First-principles data

* Ge3LaV in P6_3/mmc: r2SCAN+rVV10 mass per unit volume 6.95 g cm⁻³, energy above the lowest-energy combination of other phases -51 meV atom⁻¹, cohesive energy E_c 4.93 eV per atom, total density of states (TDOS) at E_F 0.13 per eV per atom
* Ca3FeO8Si2 in Pmc2_1: r2SCAN+U wavenumber of the softest optical phonon 47 cm^-1
* As3GaIn2 in I-4m2: r2SCAN+rVV10 formation energy per atom -0.37 eV per atom
* Mo4Ru in R-3m: r2SCAN shear modulus of elasticity 115 GPa, modulus of elasticity 303 GPa
* Al2Nb3 in P4/mbm, (101) surface plane: r2SCAN electron work function 3.88 eV
* Fe5SiB2 in I4/mcm, (112) surface: r2SCAN surface energy per unit area 2.39 J/m²
* In3Lu5 in P6_3/mcm, (10-11) surface plane: r2SCAN electron work function 3.43 eV
* Al8Cu4Th in I4/mmm, (100) surface plane: r2SCAN surface energy per unit area 1.09 J/m²